Simulation summary

We ran LDA on W4ZnGeC2 (P-6m2) and found that its average volume per atom is 12.7 Å3/atom.
We ran HSE06 on CuAu-ordered GaAlN$_2$ (at 2.5 GPa) and found that its calculated minimum direct band gap is 4.279 eV.
When orthorhombic BaScAgTe$_3$ (Cmcm) is calculated with PET-MAD-S 1.6 (machine-learned potential), the average volume per atom is 30.8 Å3/atom.
We ran rev-vdW-DF2 on rhombohedral Ag$_3$TiF$_7$ (R3m) (+2% uniaxial strain along [11-20]) and found that its calculated minimum direct band gap is 1.532 eV.
We ran PBEsol on trigonal Sr$_3$Ti$_2$ZrO$_9$ (P$\bar{3}$m1) and found that its calculated band gap E$_g$ is 2.17 eV.
When MoIrZn (P4mm) is calculated with HISS+SOC, the average DOS within approximately ±0.2 eV of the Fermi level is 0.288 states/eV per atom.
We ran PET-OMAD-S (machine-learned potential) on tetragonal Cs$_2$HgGeSe$_4$ (I$\bar{4}$2m) and found that its G$_{VRH}$ is 9.20 GPa, its Young's modulus (Voigt–Reuss–Hill average) is 23.90 GPa, its C11 is 33.19 GPa, its C12 is 10.51 GPa, its C13 is 6.68 GPa and its C33 is 71.89 GPa.
When trigonal WTaSi$_2$C$_4$ (P3m1) is calculated with HSE06, the average DOS within approximately ±0.2 eV of the Fermi level is 0.260 states/eV per atom.